compound; case; theory; remark; excess stress per surface in the direction of the 6.46 Å cell edge (positive values tensile) [N/m]; excess in-plane normal force per unit width per face perpendicular to the 6.46 Å cell edge (positive in tension) [N/m]; magnitude of the excess stress σ_xy per face (x along the 6.46 Å cell edge) [N/m]
free-standing wurtzite (P6_3mc) ZnO(0001) slab with 6 cation layers; 2×2 cell, with 4 × (Cl⁻ added on the positive face and H⁺ added on the negative face) per 36 Å² cell; r2SCAN+rVV10; "not checked against measurements; includes the effect of the field from its faces' net charge"; 1.61; 1.74; 0.11